YCrWO6 (space group Pna21)
functional: r2SCAN+U and HSE06
peak electromechanical coupling k² of the shear thickness mode: 1.3 %
highest e$_{31}$,f under substrate clamping: 0.47 C/m²
maximum energy harvesting figure of merit: 1.6 GPa

tetragonal AgS$_{8}$Y$_{5}$ (space group I$\bar{4}$)
functional: r2SCAN
remark: without LO-TO splitting
highest Γ-point phonon frequency: 319 cm⁻¹

YBiCu2O2S2 (space group P4mm)
functional: r2SCAN
remark: signs depend on the cell's orientation
piezoelectric strain constant d15: -25.3 pC/N
piezoelectric strain constant d31: 1.8 pC/N
piezoelectric strain constant d33: -5.5 pC/N

monoclinic BiSe$_{2}$ (bismuth diselenide) (space group C2/m), absolute temperature 600 K
functional: r2SCAN+rVV10
phonon frequency below which 50% of the heat is carried for a grain size of 100 nm: 31 cm⁻¹
phonon frequency below which 90% of the heat is carried for a grain size of 100 nm: 95 cm⁻¹

orthorhombic RbH$_{2}$PO$_{2}$ (rubidium hypophosphite) (space group Pnma), holes
functional: HSE06 + spin-orbit coupling
remark: The holes are so heavy that they may hop rather than move in bands, which the calculation assumes
S at carrier concentration 1e+18 cm⁻³ and T = 300 K: 776 μV/K
S at carrier concentration 1e+19 cm⁻³ and T = 300 K: 578 μV/K
S at carrier concentration 1e+20 cm⁻³ and T = 300 K: 379 μV/K
S at carrier concentration 1e+21 cm⁻³ and T = 300 K: 178 μV/K

monoclinic CaGeSe$_{2}$ (space group Pm)
functional: r2SCAN+rVV10 and r2SCAN
centre wavenumber of the strongest Raman band: 79 cm⁻¹
percentage share of the strongest Raman line in the spectrum's area: 54
absolute Raman scattering efficiency of the strongest line: 94000 ×10⁻⁹ per cm per sr
Raman scattering efficiency dS/dΩ summed over all modes: 170000 ×10⁻⁹ per cm per sr
isotropic average of the electronic dielectric tensor: 10.77

Hf6GaBi2 (space group P-62m)
functional: r2SCAN
bulk resistivity at room temperature: 56.0 μΩ·cm

orthorhombic praseodymium scandate, absolute temperature 300 K
functional: r2SCAN
lattice thermal conductivity along the a axis: 5.1 W/m-K
lattice thermal conductivity κ$_{l}$ in the b direction: 5.6 W/m-K
κ$_{L}$ along c: 6.0 W/m-K